First-principles data

[PBEsol] orthorhombic Ag2 Bi1 In3 (#42), neutral Bi-on-In antisite (next to 4 Ag, 3 Bi and 8 In), 36-atom supercell: density of states within about 0.4 eV of the Fermi level = 0.406 states/eV per atom
[r2SCAN+rVV10] AlB2-type MnB2, Al-on-Mn substitution, 1-in-8 replacement (remark: not the ground state): density of states within about 0.4 eV of the Fermi level = 0.353 states/eV per atom, spin polarisation near the Fermi level = 49.62 %, net spin moment of the cell = 20.47 μB, largest spin moment on one atom = 3.136 μB
[HSE06] (110)-oriented monoclinic Au1 Cl4 K5 surface (#12), slab thickness = 12.6 Å: mean distance to the nearest neighbour = 3.044 Å, distance between the film's outermost nuclei = 11.77 Å, shortest distance between two atoms = 2.882 Å
[optB88-vdW] monoclinic S6 Ta1 W2 (#8), neutral S-site vacancy (site 2 of 6), 27-atom supercell: density of states within about 0.4 eV of the Fermi level = 0.339 states/eV per atom